First-principles data

dielectric-dependent r2SCAN hybrid on r2SCAN geometries predicts that magnesium on the silicon sublattice at the Si-core Lomer dislocation in SiC (silicon carbide) [F-43m] (Burgers vector 1/2⟨110⟩, line along ⟨110⟩, glide plane (001), core structure: 5/7 ring, one defect per 12.3 Å of line) (remark: the same calculation in r2SCAN missed its lab check in Si; the crystal between the cell's cores is strongly sheared) has an E_b to the dislocation (q = -1, E_b > 0 attractive) of 1.97 eV.